Calculated properties

## LiScO2 in I41/amd
DD-RSH-CAM results
theoretical energy by which the lowest direct gap exceeds the band gap with the DD-RSH-CAM functional: 0.05 eV